MgAlNpO6 (space group No. 163)
functional: r2SCAN
volume: 11.2 A^3/atom

Li3TbDy2S6 (space group C2/m)
functional: r2SCAN
volume: 20.4 A^3/atom

La2RuPt3Ga4 (space group No. 115)
functional: r2SCAN
volume: 19.3 A^3/atom

Mg2Ag2In (space group C2/c)
functional: r2SCAN
volume: 19.3 A^3/atom